Calculated properties

| compound | symmetry | system | theory | remark | vacuum work function [eV] |
|---|---|---|---|---|---|
| AuGa2 (111) surface | No. 225 | 7.0-Å-thick slab | DFT (LDA) | - | 4.40 |
| FeSbV (11-20) surface | No. 194 | 4.3-Å-thick slab | DFT-PBEsol | doubtful | 4.32 |
| Al6Ni3Pt (11-20) surface | No. 156 | 8.1-Å-thick slab | DFT-r2SCAN | - | 4.77 |
| CrN5Nb4 (110) surface | No. 87 | 9.7-Å-thick slab | v2-sregTM | - | 3.48 |
| Hf2TaSi2 | P4/mbm | (100) surface, 6.8 Å film | r²SCAN+rVV10 | - | 4.01 |
| Rb | - | (001) film, about 11 Å thick, with In for the outermost Rb | DFT-r2SCAN | - | 2.20 |
| Ti3Al | P63/mmc | (10-11) surface, 16.8 Å film | MS1 | - | 3.89 |
| Hf3P4Ti | - | film, in (11-20) orientation,, thickness ≈ 7 Å | DFT-HSE06 | - | 4.02 |